Computed values

Formula  Symmetry  System  Functional  Result  measured
AlFe<sub>3</sub>  Pm-3n  -  DFT (r2SCAN)  DOS near E<sub>F</sub> (about ±0.4 eV) 0.567 states/eV per atom; spin polarization near E<sub>F</sub> -33.32 %; maximum site-projected spin moment 2.648 Bohr magnetons  AlFe3 (bcc, CsCl superlattice): ordered moment = 1.46 μB (for Fe, Fe I site)
YCu3P2  P-3m1  -  WC  DOS near E<sub>F</sub> (about ±0.4 eV) 0.109 states/eV per atom  -
Ni<sub>2</sub>Nb  Immm  -  LDA (VWN)  DOS near E<sub>F</sub> (about ±0.4 eV) 0.750 states/eV per atom  -
Mo<sub>2</sub>TiTaNb<sub>3</sub>  R-3m  (2+2) SL  BEEF-vdW  DOS near E<sub>F</sub> (about ±0.4 eV) 1.131 states/eV per atom  -
InFe<sub>2</sub>S<sub>2</sub>  I4/mmm  -  hybrid DFT (HSE06)  DOS near E<sub>F</sub> (about ±0.4 eV) 0.225 states/eV per atom  -
FeCoPt6  Fm-3m  1 + 1 superlattice  hybrid DFT (HSE06)  DOS near E<sub>F</sub> (about ±0.4 eV) 0.401 states/eV per atom; spin polarization near E<sub>F</sub> 14.25 %; maximum site-projected spin moment 3.754 Bohr magnetons  -
ZrHfN  P2/m  -  DFT (LDA)  DOS near E<sub>F</sub> (about ±0.4 eV) 0.729 states/eV per atom  -
BaCa2Zn2CdIn  R3m  1 + 1 superlattice  hybrid DFT (HSE06)  DOS near E<sub>F</sub> (about ±0.4 eV) 0.518 states/eV per atom  -
Y2SnGe  C2/m  2 + 2 superlattice  HISS  DOS near E<sub>F</sub> (about ±0.4 eV) 0.399 states/eV per atom  -
Pt2Mo-type VNi2  Immm  -  DFT-PBEsol  DOS near E<sub>F</sub> (about ±0.4 eV) 0.856 states/eV per atom; isotropic shear modulus μ (Hill approximation) 98.98 GPa; modulus of elasticity (Hill average) 260.7 GPa; Poisson's ratio ν<sub>H</sub> in the Hill approximation 0.317; speed of sound (longitudinal, polycrystalline) 6.602 km s⁻¹; transverse acoustic velocity v<sub>T</sub> in polycrystalline form 3.417 km s⁻¹  -
Cu3Ru3Ir2  P-6m2  1 + 1 superlattice  rev-vdW-DF2  DOS near E<sub>F</sub> (about ±0.4 eV) 1.223 states/eV per atom  -
AgCuRu<sub>2</sub>Mg<sub>4</sub>  P4/mmm  (3+3) SL  DFT-PBEsol  DOS near E<sub>F</sub> (about ±0.4 eV) 0.499 states/eV per atom  -
PdRhLaSbAs  P4/nmm  -  vdW-DF-C09  DOS near E<sub>F</sub> (about ±0.4 eV) 0.454 states/eV per atom  -
Rh<sub>3</sub>PuB<sub>2</sub>  P6/mmm  -  PBEsol+SOC  DOS near E<sub>F</sub> (about ±0.4 eV) 0.891 states/eV per atom; maximum site-projected spin moment 4.738 Bohr magnetons; largest magnitude of the atomic orbital moment μ<sub>L</sub> 3.056 Bohr magnetons  -
LiMgYAg  Pmm2  4 + 4 superlattice  DFT (r2SCAN)  DOS near E<sub>F</sub> (about ±0.4 eV) 0.733 states/eV per atom  -
Cr4AlGa  P4/mmm  1 + 1 superlattice  rSCAN  DOS near E<sub>F</sub> (about ±0.4 eV) 0.856 states/eV per atom; spin polarization near E<sub>F</sub> -2.60 %; maximum site-projected spin moment 0.477 Bohr magnetons  -
Zn<sub>2</sub>Rh<sub>3</sub>Cr  P4/mmm  -  DFT (r2SCAN)  DOS near E<sub>F</sub> (about ±0.4 eV) 0.622 states/eV per atom; spin polarization near E<sub>F</sub> 43.17 %; maximum site-projected spin moment 2.631 Bohr magnetons  -
ZnLaSi  I4<sub>1</sub>md  -  WC  DOS near E<sub>F</sub> (about ±0.4 eV) 0.651 states/eV per atom  -
BiIn  P4/nmm  -  BEEF-vdW  DOS near E<sub>F</sub> (about ±0.4 eV) 0.352 states/eV per atom  -
Mo<sub>2</sub>Ta<sub>2</sub>Nb<sub>3</sub>  R-3m  -  HISS  DOS near E<sub>F</sub> (about ±0.4 eV) 0.719 states/eV per atom  -
Pt<sub>3</sub>Ni<sub>3</sub>Mo<sub>2</sub>  R-3m  (2+2) SL  SCAN+rVV10  DOS near E<sub>F</sub> (about ±0.4 eV) 1.203 states/eV per atom  -
RuNbO<sub>4</sub>  Cmmm  (1+1) SL  vdW-DF-cx  DOS near E<sub>F</sub> (about ±0.4 eV) 0.711 states/eV per atom  -
Y<sub>8</sub>ON  C2  (1+1) SL  vdW-DF-cx  DOS near E<sub>F</sub> (about ±0.4 eV) 1.305 states/eV per atom  -
In2AsP  P4/mmm  3 + 3 superlattice  DFT (r2SCAN)  DOS near E<sub>F</sub> (about ±0.4 eV) 0.453 states/eV per atom  -